DFT results

## α-cristobalite SiO2(101) surface with 4.9 single silanol groups per nm², band of the rock of CH3 bonded to Si (mixed with the antisymmetric Si-C stretch of CH3 bonded to Si; the 2nd highest in wavenumber of 3 such; 2 modes per cell) at the reacting site before the step O-SiMe3* + AlCl3 → O-AlCl2* + SiMe3Cl (earlier: SiMe3(NMe2) binds at O-H and loses NMe2 as HNMe2), computational cell 1.6 nm² in area
r²SCAN+rVV10 results
remark: not checked against measurements
IR intensity per cell with the field normal to the surface: 0.4 km/mol